Computed values

formula  case  functional  remark  result
Si vacancy near the SiO2/4H-SiC(1-100) interface  at a depth of 1.9 Å in the 4H-SiC from interface 1, site bound to 4 C  HISS  one site in one model; the defect moves or rebonds away from this site; its rebonding leaves an atom further out short of a bond; the same calculation in HSE06 missed its lab check  trap energy ET − EV for the +2/+1 transition, with EV of 4H-SiC 1.29 eV
an O vacancy near the interface of Al2O3 on 4H-SiC(0001)  0.8 Å into the amorphous Al2O3 from interface 1, the Si face, (0001), of 4H-SiC against Al2O3  TASK  one site in one model; one charge is only metastable; includes a wider rearrangement of the stack; the same calculation in HSE06 missed its lab check  trap energy ET − EV for the 0/-1 transition, with EV of 4H-SiC 5.12 eV